Calculated properties

Q: What does r2SCAN+rVV10 give for the (010) surface of Ga3AsTe2Se (Cm)?
A: The ionization potential is 5.5 eV.